ScFeH$_{3}$ [Pm$\bar{3}$m, cubic] by r2SCAN -> mass per unit volume 4.52 g/cm3, energy relative to competing phases 87 meV per atom, cohesive energy 3.53 eV per atom, density of states at the Fermi energy 0.03 per eV per atom
GaCrSe3 [P-3m1] by HSE06 -> electronic band gap at the HSE06 level 0.56 eV